First-principles data

## gas-phase dissociation MoH4⁺ (rearranged) → MoH3⁺ (rearranged) + H
ωB97M-V//ωB97X-D3(BJ) results
remark: not checked against measurements
dissociation energy at 0 K: 2.03 eV

## gas-phase dissociation Zr(NH2)3(NMe2)⁻ → Zr(NH2)2(NMe2)⁻ + NH2
ωB97M-V//ωB97X-D3(BJ) results
remark: not checked against measurements; more diffuse functions might bind the anion more; the ion is at best metastable
dissociation energy at 0 K: 3.57 eV

## gas-phase dissociation GeH(OMe)⁻ → GeH + OCH3⁻
ωB97M-V//ωB97X-D3(BJ) results
remark: not checked against measurements
dissociation energy at 0 K: 2.83 eV

## gas-phase dissociation GaMe(iBu)⁺ → Ga(iBu)⁺ + CH3
ωB97M-V//ωB97X-D3(BJ) results
remark: not checked against measurements
dissociation energy at 0 K: 3.01 eV